DFT results

Q: What does r2SCAN+D3(BJ)-ATM+SOC give for antimony replacing selenium (site 2 of 2) in niobium diselenide (NbSe2) [P6_3/mmc] (1 out of 32) (remark: doubtful: the cells may differ in a second way, such as a distortion that only some of them made, so their differences needn't come from the stated change)?
A: The near-Fermi-level density of states (DOS, window half-width ≈ 0.4 eV) is 0.600 states/eV per atom.

Task: estimate the DFT (r2SCAN) result for hafnium replacing zirconium in Zr2ZnGa3 [R-3m] (1 out of 8).
Answer: near-Fermi-level density of states (DOS, window half-width ≈ 0.4 eV) 0.430 states/eV per atom

Task: estimate the vdW-DF2 result for a neutral nitrogen vacancy (next to 4 Ga) in Ga4AlN2As3 [R3m] (30-atom host supercell).
Answer: near-Fermi-level density of states (DOS, window half-width ≈ 0.4 eV) 0.195 states/eV per atom

Q: What does hybrid DFT (HSE06) give for Sc3PtC [Imma]?
A: The near-Fermi-level density of states (DOS, window half-width ≈ 0.4 eV) is 0.584 states/eV per atom.

Task: estimate the DFT (PBEsol) result for a two-dimensional (2D) nanosheet of HfVS2Te2.
Answer: near-Fermi-level density of states (DOS, window half-width ≈ 0.4 eV) 0.619 states/eV per atom, DOS spin polarization near EF 51.58 % and largest local spin magnetic moment μ_spin 1.089 μB

Q: What does DFT (PBEsol) give for arsenic replacing tin in Nb6MoSn [Pm-3] (1 out of 4)?
A: The near-Fermi-level density of states (DOS, window half-width ≈ 0.4 eV) is 0.747 states/eV per atom.

Q: What does DFT (PBEsol) give for copper germanium sulfide (Cu2GeS3) [Imm2]?
A: The near-Fermi-level density of states (DOS, window half-width ≈ 0.4 eV) is 0.139 states/eV per atom.

Task: estimate the r2SCAN-L result for a neutral Hf-on-Sc antisite in ScHfMo4 [F-43m] (24-atom cell).
Answer: near-Fermi-level density of states (DOS, window half-width ≈ 0.4 eV) 0.761 states/eV per atom

Task: estimate the hybrid DFT (HSE06) result for a neutral silicon self-interstitial in CaLaAgSi3 [Fmmm] (24-atom host supercell).
Answer: near-Fermi-level density of states (DOS, window half-width ≈ 0.4 eV) 0.317 states/eV per atom

Q: What does hybrid DFT (HSE06) give for a neutral Cu vacancy (site 2 of 3) in CaCu12 [C2/m] (26-atom cell)?
A: The near-Fermi-level density of states (DOS, window half-width ≈ 0.4 eV) is 0.233 states/eV per atom.

Q: What does WC give for silicon replacing antimony in BaZn2Sb2 [I4/mmm] (1 out of 10)?
A: The near-Fermi-level density of states (DOS, window half-width ≈ 0.4 eV) is 0.250 states/eV per atom.

Q: What does r2SCAN+SOC give for Cd substituting for Al in La4AlSn3 [Pmm2] (1 in 4)?
A: The near-Fermi-level density of states (DOS, window half-width ≈ 0.4 eV) is 0.813 states/eV per atom.

Q: What does DFT (PBEsol) give for a neutral nitrogen vacancy in Sc8C3N [R-3m] (48-atom host supercell)?
A: The near-Fermi-level density of states (DOS, window half-width ≈ 0.4 eV) is 0.777 states/eV per atom.

Task: estimate the HSE06+D3(BJ) result for Nb5Se2 [I4/mmm].
Answer: near-Fermi-level density of states (DOS, window half-width ≈ 0.4 eV) 0.549 states/eV per atom

Task: estimate the DFT (r2SCAN) result for scandium replacing zirconium in Zr2IrCo [P4/mmm] (1 out of 16) (remark: not the ground state).
Answer: near-Fermi-level density of states (DOS, window half-width ≈ 0.4 eV) 0.564 states/eV per atom, DOS spin polarization near EF 34.73 %, net magnetic moment of the simulation cell (spin only) 12.53 μB and largest local spin magnetic moment μ_spin 1.690 μB

Q: What does HSEsol give for a neutral Pt-on-Rh antisite in Rh4Pt [I4/m] (30-atom cell)?
A: The near-Fermi-level density of states (DOS, window half-width ≈ 0.4 eV) is 1.024 states/eV per atom.